DFT results

Calculations on NbTi2Si2Ge (P2/m, no. 10) (+1.5% (001) biaxial strain) with r2SCAN meta-GGA yield a distance from Si to its farthest first-shell neighbor of 3.103 Å and a strain perpendicular to the (001) plane of -1.511 %. Calculations on Ni6GeSi5 (Pmm2, no. 25) (-2.4% (001) biaxial strain) with DFT (PBEsol) yield a distance from Si to its farthest first-shell neighbor of 2.686 Å and a strain perpendicular to the (001) plane of 1.771 %. Calculations on CoNi4Si10 (C2/m, no. 12) (+3% [010] uniaxial strain) with DFT (PBE) yield a distance from Si to its farthest first-shell neighbor of 2.738 Å and a mean strain normal to the load axis of -0.918 %. With DFT (PBE), we obtain for Rb4Si2GeCS2 (Cm, no. 8) (+0.8% [100] uniaxial strain) a distance from Si to its farthest first-shell neighbor of 1.816 Å and a mean strain normal to the load axis of -0.151 %. Calculations on ordered NiGe0.5Si0.5 (P2_1, no. 4) (+1% (001) biaxial strain) with DFT (PBEsol) yield a distance from Si to its farthest first-shell neighbor of 2.896 Å and a strain perpendicular to the (001) plane of -1.385 %. Calculations on TiPdSi2 (Pmn2_1, no. 31) (+1% [001] uniaxial strain) with DFT (PBEsol) yield a distance from Si to its farthest first-shell neighbor of 3.228 Å and a mean strain normal to the load axis of -0.303 %. With DFT (PBEsol), we obtain for YScSi2O7 (C2, no. 5) (+0.8% (100) biaxial strain) a distance from Si to its farthest first-shell neighbor of 1.652 Å and a strain perpendicular to the (100) plane of -0.683 %. With DFT (PBEsol), we obtain for RuCo2NiSi8 (Cmmm, no. 65) (at 7.5 GPa) a distance from Si to its farthest first-shell neighbor of 2.931 Å and a volume change of -3.627 %. With DFT (PBE), we obtain for ordered Si0.5Ge0.5 (Amm2, no. 38) (+1.2% (100) biaxial strain) a distance from Si to its farthest first-shell neighbor of 2.467 Å and a strain perpendicular to the (100) plane of -0.498 %. Calculations on ordered TiSi0.75Ge0.25 (P2/m, no. 10) (at 5 GPa) with DFT (PBEsol) yield a distance from Si to its farthest first-shell neighbor of 2.844 Å and a volume change of -3.782 %. Calculations on ordered Si0.5Ge2.5N4 (Pm, no. 6) (-1.5% (001) biaxial strain) with r2SCAN meta-GGA yield a distance from Si to its farthest first-shell neighbor of 1.762 Å and a strain perpendicular to the (001) plane of 1.160 %. Calculations on PdNiSi2 (Pmc2_1, no. 26) with DFT (PBEsol) yield a distance from Si to its farthest first-shell neighbor of 2.706 Å. With DFT-LDA, we obtain for HfSi2N4 (Pm, no. 6) (-3% [010] uniaxial strain) a distance from Si to its farthest first-shell neighbor of 1.825 Å and a mean strain normal to the load axis of 0.635 %. With DFT (PBEsol), we obtain for GeSi2C2Sn (Cm, no. 8) (-1% [001] uniaxial strain) a distance from Si to its farthest first-shell neighbor of 1.999 Å and a mean strain normal to the load axis of 0.376 %. With DFT (PBEsol), we obtain for Ti3IrSi4 (Pm) (-1% uniaxial strain along [001]) a distance from Si to its farthest first-shell neighbor of 2.712 Å and a mean strain normal to the load axis of 0.331 %. Calculations on Si2GeO6 (C222) (+2% biaxial strain in the (001) plane) with DFT (PBE) yield a distance from Si to its farthest first-shell neighbor of 1.631 Å and a strain perpendicular to the (001) plane of -2.531 %. With DFT (PBEsol), we obtain for TiSiN2O (Cc, no. 9) (+1.2% (001) biaxial strain) a distance from Si to its farthest first-shell neighbor of 1.747 Å and a strain perpendicular to the (001) plane of -1.056 %. With r2SCAN meta-GGA, we obtain for SnSi4Ge11 (Pm) (+1% biaxial strain in the (010) plane) a distance from Si to its farthest first-shell neighbor of 2.575 Å and a strain perpendicular to the (010) plane of -0.400 %. Calculations on Mg2CdIn2SiO8 (Cm, no. 8) (+0.8% (001) biaxial strain) with r2SCAN meta-GGA yield a distance from Si to its farthest first-shell neighbor of 1.805 Å and a strain perpendicular to the (001) plane of -0.944 %. With DFT (PBEsol), we obtain for MnP-type NiSi (Pnma) (+0.5% biaxial strain in the (001) plane) a distance from Si to its farthest first-shell neighbor of 2.676 Å and a strain perpendicular to the (001) plane of -0.523 %. With DFT (PBEsol), we obtain for FeB-type titanium monosilicide (at 5 GPa) a distance from Si to its farthest first-shell neighbor of 2.712 Å and a volume change of -2.989 %. Calculations on ordered Zr0.125Ti0.875Si (Amm2, no. 38) with DFT (PBEsol) yield a distance from Si to its farthest first-shell neighbor of 3.108 Å. Calculations on CoPtNi2Si4 (Pm, no. 6) (+2% (001) biaxial strain) with r2SCAN meta-GGA yield a distance from Si to its farthest first-shell neighbor of 2.650 Å and a strain perpendicular to the (001) plane of -1.779 %. With DFT (PBE), we obtain for Y2Al2GeSi (C2/m) (-1.5% biaxial strain in the (100) plane) a distance from Si to its farthest first-shell neighbor of 3.048 Å and a strain perpendicular to the (100) plane of 0.634 %. Calculations on ordered TiSi0.5Ge0.5 (Pmmm, no. 47) (+1.5% (001) biaxial strain) with DFT (PBE) yield a distance from Si to its farthest first-shell neighbor of 2.905 Å and a strain perpendicular to the (001) plane of -2.293 %. With DFT (PBEsol), we obtain for ordered Sn0.5Si0.5O2 (Cmmm, no. 65) (+1.6% [100] uniaxial strain) a distance from Si to its farthest first-shell neighbor of 1.857 Å and a mean strain normal to the load axis of -0.326 %. Calculations on PdNi3Si4 (Pm, no. 6) (+1% (100) biaxial strain) with DFT (PBE) yield a distance from Si to its farthest first-shell neighbor of 2.771 Å and a strain perpendicular to the (100) plane of -1.087 %. With DFT (PBE), we obtain for C54 titanium disilicide (-1% [001] uniaxial strain) a distance from Si to its farthest first-shell neighbor of 2.802 Å and a mean strain normal to the load axis of 0.149 %. Calculations on orthorhombic tridymite (silica) (C222_1, no. 20) (-0.75% (001) biaxial strain) with DFT (PBEsol) yield a distance from Si to its farthest first-shell neighbor of 1.622 Å and a strain perpendicular to the (001) plane of 0.023 %. With r2SCAN meta-GGA, we obtain for TaW3GeSi7 (Cm, no. 8) (+1.5% [010] uniaxial strain) a distance from Si to its farthest first-shell neighbor of 2.699 Å and a mean strain normal to the load axis of -0.379 %. With r²SCAN+D3(BJ), we obtain for SiPCl (P1, no. 1) (+0.8% [001] uniaxial strain) a distance from Si to its farthest first-shell neighbor of 2.144 Å and a mean strain normal to the load axis of -0.114 %. With DFT (PBEsol), we obtain for TiIrSi (Pnma) (+3.6% uniaxial strain along [010]) a distance from Si to its farthest first-shell neighbor of 2.746 Å and a mean strain normal to the load axis of -1.091 %.